Calculated properties

Compound, Symmetry, System, Method, Remark, Result
monoclinic Cu3Au2Co, P2/m, -0.5% (001) biaxial strain, PET-OMat-S (machine-learned potential), -, "total energy per atom referenced to zero strain 0.532 meV atom⁻¹; average in-plane normal stress (+ tensile, − compressive) -1.250 GPa"
trigonal Zr4Ge3Sn, P3m1, +2.4% biaxial (0001) strain at constant perpendicular cell length, PET-OMat-S (machine-learned potential), -, "total energy per atom referenced to zero strain 12.98 meV atom⁻¹; average in-plane normal stress (+ tensile, − compressive) 3.722 GPa"
tetragonal ZrNbSi2O8, I-4m2, +3% biaxial (110) strain at constant perpendicular cell length, DFT (PBEsol), doubtful, total energy per atom referenced to zero strain 29.19 meV atom⁻¹
FeCo7, P-6m2, +0.8% biaxial strain in the (0001) plane, SevenNet-l3i5 (machine-learned potential), -, "total energy per atom referenced to zero strain 1.185 meV atom⁻¹; average in-plane normal stress (+ tensile, − compressive) 2.235 GPa"